Computed values

Zr2TiC3 (zirconium titanium carbide) [Immm]; DFT-PBEsol; mean density of states in a window of roughly ±0.2 eV centred on E_F: 0.156 states/eV per atom